Ta at the Σ5 (310)[001] symmetric tilt grain boundary in bcc W, one solute atom per 0.79 nm² | r2SCAN meta-GGA (remark: this method missed its lab check) | ΔE_seg for the most stable segregation site, bulk W substitutional reference (negative = attractive): -0.12 eV